Calculated properties

binary-encounter-Bethe (BEB) theory on G0W0 levels//ωB97X-D3(BJ) gives gaseous Nb(NtBu)Br2 (name: dibromo(tert-butylimido)niobium) (remark: not checked against measurements) a σ_ion (total, electron impact, 70 eV) of 27.2 Å², a σ_ion (total, electron impact, 100 eV) of 26.0 Å², a σ_ion (total, electron impact, 200 eV) of 20.1 Å², a σ_ion (total, electron impact, 500 eV) of 11.6 Å² and a σ_ion (total, electron impact, 1000 eV) of 6.95 Å².
binary-encounter-Bethe (BEB) theory on G0W0 levels//ωB97X-D3(BJ) gives gaseous TiHCl2 (name: dichlorohydridotitanium) (remark: not checked against measurements) a σ_ion (total, electron impact, 70 eV) of 10.8 Å², a σ_ion (total, electron impact, 100 eV) of 10.4 Å², a σ_ion (total, electron impact, 200 eV) of 8.18 Å², a σ_ion (total, electron impact, 500 eV) of 4.76 Å² and a σ_ion (total, electron impact, 1000 eV) of 2.88 Å².
binary-encounter-Bethe (BEB) theory on G0W0 levels//ωB97X-D3(BJ) predicts that gaseous ReO2(NH2) (name: amidodioxorhenium) (remark: not checked against measurements) has a σ_ion (total, electron impact, 70 eV) of 10.7 Å², a σ_ion (total, electron impact, 100 eV) of 10.7 Å², a σ_ion (total, electron impact, 200 eV) of 8.96 Å², a σ_ion (total, electron impact, 500 eV) of 5.49 Å² and a σ_ion (total, electron impact, 1000 eV) of 3.39 Å².
binary-encounter-Bethe (BEB) theory on G0W0 levels//ωB97X-D3(BJ) gives gaseous Ga(MeCp)Me2 (name: dimethyl(methylcyclopentadienyl)gallium) (remark: not checked against measurements) a σ_ion (total, electron impact, 70 eV) of 25.3 Å², a σ_ion (total, electron impact, 100 eV) of 24.4 Å², a σ_ion (total, electron impact, 200 eV) of 19.3 Å², a σ_ion (total, electron impact, 500 eV) of 11.5 Å² and a σ_ion (total, electron impact, 1000 eV) of 7.03 Å².